DFT results

r²SCAN on r²SCAN+rVV10 geometries run on amorphous Hf2Si2O5N2, one H2O molecule, at one cell's bottleneck, in a ring of 3 Hf, 2 Si, 1 N and 4 O atoms, centred 1.84 Å from the nearest atom of the undisturbed glass, closest contact H to O 1.45 Å (remark: not checked against measurements; a learned potential made the glass; for the intact gas, which may also react with the glass) finished: barrier to permeation (highest point of the easiest path through the glass, relative to the free gas) = 1.67 eV, barrier to diffusion (highest point of the easiest path through the glass, relative to the lowest site) = 2.76 eV
r²SCAN on r²SCAN+rVV10 geometries run on low-density amorphous SiO2, one NO molecule (remark: not checked against measurements; the glass is a bond-switching model; the search can miss sites where the gas takes an electron or reacts; in some cells what the saddle joins is unconfirmed, or the top is approximate, as no saddle converged) finished: barrier to permeation (highest point of the easiest path through the glass, relative to the free gas, median over 5 cells) = -0.03 eV, barrier to diffusion (highest point of the easiest path through the glass, relative to the lowest site, median over 5 cells) = 0.10 eV
PBE0-D3(BJ) on r²SCAN+rVV10 geometries run on Al3O3N in the amorphous state, one Ne atom, at one cell's bottleneck, in a ring of 6 Al, 3 N and 3 O atoms, centred 1.12 Å from the nearest atom of the undisturbed glass, closest contact Ne to Al 2.12 Å (remark: not checked against measurements; a learned potential made the glass; bonds of the glass change; the top is approximate, as no saddle converged) finished: barrier to permeation (highest point of the easiest path through the glass, relative to the free gas) = 3.62 eV, barrier to diffusion (highest point of the easiest path through the glass, relative to the lowest site) = 2.91 eV
r²SCAN on r²SCAN+rVV10 geometries run on GeS2 in the amorphous state, one Ne atom (remark: not checked against measurements; a learned potential made the glass; in some cells the top is approximate, as no saddle converged, or the barrier is only a lower bound for its path) finished: barrier to permeation (highest point of the easiest path through the glass, relative to the free gas, median over 5 cells) = 0.29 eV
r²SCAN on r²SCAN+rVV10 geometries run on GeO2 in the amorphous state, one N2 molecule (remark: not checked against measurements; a learned potential made the glass; in some cells the top is approximate, as no saddle converged) finished: barrier to permeation (highest point of the easiest path through the glass, relative to the free gas, median over 5 cells) = 0.92 eV, barrier to diffusion (highest point of the easiest path through the glass, relative to the lowest site, median over 5 cells) = 1.01 eV
r²SCAN+rVV10 run on amorphous LaAlO3, one He atom, at one cell's bottleneck, in a ring of 1 Al, 3 La and 4 O atoms, centred 1.21 Å from the nearest atom of the undisturbed glass, closest contact He to O 2.15 Å (remark: not checked against measurements; a learned potential made the glass; bonds of the glass change; the top is approximate, as no saddle converged) finished: barrier to permeation (highest point of the easiest path through the glass, relative to the free gas) = 1.25 eV, barrier to diffusion (highest point of the easiest path through the glass, relative to the lowest site) = 1.09 eV, zero-point correction to the barrier to permeation = 0.06 eV
r²SCAN+rVV10 run on amorphous MgAl2O4, one Ne atom, at one cell's bottleneck, in a ring of 2 Al, 2 Mg and 4 O atoms, centred 1.86 Å from the nearest atom of the undisturbed glass, closest contact Ne to Al 2.13 Å (remark: not checked against measurements; a learned potential made the glass) finished: barrier to permeation (highest point of the easiest path through the glass, relative to the free gas) = 2.28 eV, barrier to diffusion (highest point of the easiest path through the glass, relative to the lowest site) = 2.26 eV, zero-point correction to the barrier to permeation = 0.05 eV
PBE0-D3(BJ) on r²SCAN+rVV10 geometries run on La2Si2O7 in the amorphous state, one He atom (remark: not checked against measurements; a learned potential made the glass) finished: barrier to permeation (highest point of the easiest path through the glass, relative to the free gas, median over 5 cells) = 0.96 eV, barrier to diffusion (highest point of the easiest path through the glass, relative to the lowest site, median over 5 cells) = 0.93 eV